{"compound": "L10 RhMn", "method": "MVS", "density of states within about 0.4 eV of the Fermi energy [states/eV per atom]": 0.986, "maximum local spin moment [μB]": 3.588, "expt.": "ordered moment = 2.3 μB (tetragonal CuAu (L1_0) type, for Mn, 77 K, neutron diffraction)"}
{"compound": "BaIn4As2", "space_group": "C2/m", "method": "PET-OMAD-S (machine-learned potential)", "ΔHf [eV per atom]": -0.29}